Computed values

Q: What does GGA-PBEsol give for CoNiAl (space group P3m1, trigonal) (-2.25% isotropic strain within the (10-10) plane)?
A: The magnetic moment is 0.29 Bohr magnetons per atom.

Task: estimate the GGA-PBEsol result for Mn3ZnTe4 (space group P-43m, cubic).
Answer: magnetic moment 1.85 Bohr magnetons per atom

Task: estimate the PBE+U result for BaB2MnO6 (space group R-3c, rhombohedral).
Answer: magnetic moment 0.30 Bohr magnetons per atom

Q: What does GGA-PBEsol give for HfV2N3 (space group P-3m1, trigonal) (fixed HfZr2N3 cell)?
A: The magnetic moment is 0.16 Bohr magnetons per atom.

Task: estimate the rev-vdW-DF2 result for MnVTe4 (space group P-6m2, hexagonal).
Answer: magnetic moment 0.52 Bohr magnetons per atom

Q: What does GGA-PBE give for Fe3CoB4 (space group Imm2, orthorhombic)?
A: The magnetic moment is 0.51 Bohr magnetons per atom.

Q: What does SCAN give for MnCoNi6 (space group R-3m)?
A: The magnetic moment is 1.17 Bohr magnetons per atom.

Q: What does GGA-PBE give for VMnP (space group P4/nmm, tetragonal)?
A: The magnetic moment is 0.35 Bohr magnetons per atom.

Q: What does PBE+U give for Gd3Fe3Pb4 (space group I-43d, cubic)?
A: The magnetic moment is 1.51 Bohr magnetons per atom.

Q: What does WC give for K2NiO2 (space group I4/mmm, tetragonal)?
A: The magnetic moment is 0.40 Bohr magnetons per atom.

Task: estimate the r²SCAN result for an isolated sheet of NiO8Cl2 (+1% in-plane biaxial strain).
Answer: magnetic moment 0.18 Bohr magnetons per atom

Task: estimate the r²SCAN result for Sb2TiAlO6 (space group Pmm2, orthorhombic).
Answer: magnetic moment 0.08 Bohr magnetons per atom